crystal	space group	case	method	remark	result
ZnF₂ surface with (110) orientation	-	reaction Zn* + en(g) → Zn(en)* (en = ethylenediamine) at a top Zn atom (originally bonded to 5 F), lateral cell area of 1.65 nm²	ωB97M-V//r2SCAN+rVV10	not checked against measurements	reaction energy of the ligand's uptake -2.96 eV
alpha-quartz germanium dioxide	-	B_Ge center, total magnetization (μB): 2 for q = +1, 1 for q = 0, metastable minimum for q = 0	DD-r2SCAN	the same atoms are lower as another defect; such values missed their lab check	relaxation energy (charge +1, from the geometry of charge 0) 1.34 eV; Huang Rhys factor (charge +1, from the geometry of charge 0) 31; effective phonon energy (charge +1, along the +1/0 configuration coordinate) 38 meV; relaxation energy (charge 0, from the geometry of charge +1) 1.83 eV; Huang Rhys factor (charge 0, from the geometry of charge +1) 54; effective phonon energy (charge 0, along the +1/0 configuration coordinate) 31 meV
monoclinic zirconia	P2₁/c	Ge_Zr-Mg_Zr pair, charge -1, spin 1/2, about C1 symmetry, nucleus: O with 1 Ge at 1.85 Å and 1 Zr at 2.16 Å, with the most spin	r2SCAN on HSE06 geometries	this charge is never the stable one	quadrupole coupling eQVzz/h of ¹⁷O 8.69 MHz; net spin on the atom (in its Voronoi cell) 0.562 electrons
ferroelectric orthorhombic hafnium oxide	-	Ta_Hf-Zr_Hf pair, charge -1, spin 1, about C1 symmetry, nucleus: Hf with 7 O at 2.05 to 2.22 Å, 3.46 Å from the atom with the most spin	PBEsol on HSE06 geometries	the electron may be partly the host's own	net spin on the atom (in its Voronoi cell) 0.021 electrons
β-silicon nitride	-	C_Si-v_N pair, at the N site with 3 Si neighbors (average distance 1.74 Å), spin moment 0 μB in the -1 charge state and 1 μB in the -2 charge state, with the -2 charge state in a metastable structure	HISS	such values missed their lab check	relaxation energy (charge -1, from the geometry of charge -2) 1.05 eV; Huang Rhys factor (charge -1, from the geometry of charge -2) 19; effective phonon energy (charge -1, along the -1/-2 configuration coordinate) 47 meV; relaxation energy (charge -2, from the geometry of charge -1) 0.88 eV; Huang Rhys factor (charge -2, from the geometry of charge -1) 17; effective phonon energy (charge -2, along the -1/-2 configuration coordinate) 43 meV
bare (110) surface of rutile SnO₂	-	O atom (in C5H7O2; bonded to C, and to Sn of the surface; one of 2 alike) of reacted acetylacetone (enol) (split into C5H7O2 (on Sn) and H (on O)), θ = 0.78 nm⁻²	r2SCAN+rVV10	other products may be lower	bond length O-C 1.28 Å; bond length O-Sn (to the surface) 2.06 Å; height above the adsorbate-free surface's top heavy atom 0.6 Å
amorphous oxide of In and Zn in the atomic ratio 2:1	-	O atom (bonded to 3 In and 1 Zn; 3.63 Å from the defect) at an O vacancy (charge +2; the missing O was bonded to 2 In and 2 Zn; nearest metals Zn at 2.1 Å, In at 2.4 Å, Zn at 2.5 Å, In at 2.7 Å and In at 3.2 Å)	LAK on r2SCAN geometries	such values missed their lab check; a learned potential made the glass	quadrupole coupling C_Q of ¹⁷O -1.75 MHz
AbbA–BccB–CbbC–BaaB-stacked 4L GaSe	-	sites labeled bottom to top, uppercase for anions and lowercase for cations	rev-vdW-DF2 with spin-orbit coupling	not checked against measurements	mean electrostatic potential at layer 2's atoms minus layer 1's (from the bottom) -13.0 mV; mean electrostatic potential at layer 3's atoms minus layer 2's (from the bottom) 1.6 mV; mean electrostatic potential at layer 4's atoms minus layer 3's (from the bottom) -37.8 mV
hexagonal Cu₉Mg₂Y	P6₃/mmc	r2SCAN lattice parameters and atomic positions	PBEsol + Boltzmann transport with a constant mean free path	the same calculation in r2SCAN missed its lab check; so anisotropic that a polycrystal's value can lie far from the mean	ordinary weak-field Hall coefficient at 295 K (negative if electron-like) (field along a) 2.21 ×10⁻¹⁰ m³/C; ordinary weak-field Hall coefficient at 295 K (negative if electron-like) (field along c) -1.91 ×10⁻¹⁰ m³/C; ordinary weak-field Hall coefficient at 295 K (negative if electron-like) (averaged over directions) 0.840 ×10⁻¹⁰ m³/C
Ta(CH₃O)₄(NH₂)(ads) → Ta(CH₃O)₄(ads) + NH₂(ads) on ε-TaN(101̄1) (N termination)	-	-	harmonic transition-state theory on RPBE//rev-vdW-DF2	a bond is so stretched that an adsorbate may be little more than its pieces	log10 of the forward rate constant in s⁻¹ (200 °C) 7.1; log10 of the forward rate constant in s⁻¹ (300 °C) 8.2; log10 of the forward rate constant in s⁻¹ (400 °C) 9.0
amorphous oxide of In and Zn in the atomic ratio 1:1	-	O atom (neighbours Zn at 1.97 Å (which has 4 O), In at 2.09 Å (4 O), In at 2.16 Å (6 O), Zn at 2.23 Å (4 O); 2.84 Å from the defect) at an O vacancy (charge 0; the missing O was bonded to 3 In; nearest metals In at 2.0 Å, In at 2.3 Å, In at 2.6 Å, Zn at 3.2 Å and Zn at 3.3 Å), broadening of 1 eV, energy axis shifted so the ZnO peak matches experiment	r2SCAN with half a core hole	such values missed their lab check; a learned potential made the glass; it may ionize in a larger cell	onset of the O K-edge absorption (where the cross-section reaches 0.25 Mb) 530.72 eV; centroid of the O K-edge absorption (over 528 to 548 eV) 538.46 eV; peak energy of the O K-edge absorption (1st of 3 peaks) 534.6 eV; peak energy of the O K-edge absorption (2nd of 3 peaks) 539.9 eV; peak energy of the O K-edge absorption (3rd of 3 peaks) 544.2 eV
α-cristobalite SiO₂(101) with 4.9 NH₂ per nm²	-	etch step (*O)SiF3 + HF(g) + H2O(g) → *OH + H2O(g) + SiF4(g) (HF breaking the last Si-O back bond, with H2O as the proton's relay; once the site has reacted with 2 HF), periodic slab with a lateral area of 1.63 nm²	RPBE//r2SCAN+rVV10	not checked against measurements; the surface is metastable, as it has a lower form	reaction energy (from the separated reactants to the separated products) -0.31 eV; reaction energy (from the separated reactants to the separated products, at the best site found) -0.45 eV; reaction energy (from the separated reactants to the adsorbed products, before desorption) -0.18 eV
bare bixbyite Y2O3(111)	-	reaction Y* + In(CH3)3(g) → [1 In in Y's place]* + Y(CH3)3(g) at a top Y atom (originally bonded to 5 O), 1.94 nm² cell	rev-vdW-DF2//r2SCAN+rVV10	not checked against measurements	reaction energy of the conversion 5.16 eV
N vacancy near the interface of SiO2 on Si3N4 (model 2)	-	1.2 Å from interface 2 in a-Si₃N₄, coordinated by 3 Si	HSE06	one site in one model; shallow levels aren't counted; the defect moves or rebonds away from this site	stable charge with the Fermi level at the VBM of amorphous Si3N4 1 e; stable charge with the Fermi level at the CBM of amorphous Si3N4 -1 e
α-alumina	R3̄c	Agᵢ center, most stable configuration of each charge state	HSE06	the supercell may bias an open shell's anisotropy; not checked against measurements	slope of the formation energy with tensile biaxial strain in the (001) plane (charge +2, Fermi level at the valence band top) -175 meV/%; slope of the formation energy with tensile strain under uniaxial stress along [100] (charge +2, Fermi level at the valence band top, minimum over orientations) -88 meV/%; slope of the formation energy with tensile strain under uniaxial stress along [100] (charge +2, Fermi level at the valence band top, maximum over orientations) -48 meV/%
WSi2	I4/mmm	P trapped at a vacancy of W	r2SCAN	not checked against measurements	log10 of the vacancies per host atom needed to trap half of the P (100 °C) -60.7; log10 of the vacancies per host atom needed to trap half of the P (400 °C) -34.0; log10 of the vacancies per host atom needed to trap half of the P (800 °C) -21.7
amorphous oxide of In and Ga in the atomic ratio 1:5	-	O atom (bonded to 3 Ga at 1.86 to 1.94 Å) (the higher in coupling of 2 such), non-defective cell, melt-quench realization 7	r2SCAN with semicore states	such values missed their lab check; a learned potential made the glass	quadrupole coupling C_Q of ¹⁷O 5.33 MHz
beta-gallium oxide	-	C_O-v_O pair, at O sites with 4 Ga neighbors (average 2.01 Å) and 3 Ga neighbors (average 1.87 Å), spin moment 0 μB in the +2 charge state and 1 μB in the +1 charge state, with the +1 charge state in a metastable structure	HISS	one charge is never the lowest (negative U); from an extrapolated curve; such values missed their lab check	relaxation energy (charge +1, from the geometry of charge +2) 1.77 eV
the gas-phase ligand exchange WH2(O)Cl2 + BH3 → WH3(O)Cl + BH2Cl	-	-	collision-limit rate theory on PBE0-D3(BJ)//ωB97X-D3(BJ)	not checked against measurements; no saddle was found, and the real rate may be far lower	log10 of an upper bound on the rate constant in cm³ molecule⁻¹ s⁻¹ (100 °C, high-pressure limit) -9.4; log10 of an upper bound on the rate constant in cm³ molecule⁻¹ s⁻¹ (200 °C, high-pressure limit) -9.3; log10 of an upper bound on the rate constant in cm³ molecule⁻¹ s⁻¹ (300 °C, high-pressure limit) -9.2; log10 of an upper bound on the rate constant in cm³ molecule⁻¹ s⁻¹ (400 °C, high-pressure limit) -9.2
gas-phase dissociation CrCp(CO)(NO) → CrCp(CO) + NO	-	-	PBE0-D3(BJ)//ωB97X-D3(BJ)	not checked against measurements	bond dissociation energy at 0 K 1.96 eV
bare tetragonal SrTiO3(001), TiO2-ended	-	ordered monolayer of the phosphonic acid C6H7O3P (R-PO(OH)2 → RPO3H* + H*, R = phenyl, H* on a surface anion), Γ = 2.2 molecules nm⁻², 2/cell	optB88-vdW on rev-vdW-DF2 geometries	not checked against measurements	reaction energy per molecule (from the uncoated surface and the gas, negative if favourable) -3.53 eV
zinc-blende SiGe	F-43m	Ga on Si's site next to Ga on Si's site, an ordered alloy, charge -1, spin 1/2, about C2v symmetry, nucleus: Ge with 2 Si at 2.37 Å and 2 Ga at 2.44 Å, with the most spin	HSE06	the cell is far too small for this state; the isotropic part lacks core polarization	isotropic ⁷³Ge hyperfine coupling a 2.56 MHz; axial ⁷³Ge hyperfine coupling b (A∥ = a + 2b) -7.35 MHz
glassy In₂O₃	-	In atom (neighbours O at 2.10, 2.11, 2.14, 2.16 and 2.25 Å; nearest metal In at 3.23 Å; 2.61 Å from the defect) at interstitial H (charge +1; as a hydroxyl; nearest metals In at 2.6 Å, In at 2.7 Å, In at 2.7 Å, In at 2.9 Å and In at 2.9 Å)	r2SCAN	not checked against measurements; a learned potential made the glass; without the cell's charged background, about 0.2 eV higher per unit of positive charge; with the core hole its sign may differ	initial-state In 1s binding-energy shift (relative to its element's mean in the defect-free film) 0.36 eV; initial-state In 1s binding-energy shift (relative to the same atom without the defect) 0.28 eV
amorphous InGaZnO₄ generated with a cooling rate of 3 K/ps	-	O atom (bonded to 2 Ga and 1 Zn; 3.31 Å from the defect) at interstitial H (charge +1; as a hydroxyl; nearest metals In at 2.6 Å, In at 2.6 Å, In at 2.6 Å, Zn at 2.7 Å and Zn at 3.0 Å)	HSE06 on r2SCAN geometries	such values missed their lab check; a learned potential made the glass	quadrupole coupling C_Q of ¹⁷O 5.30 MHz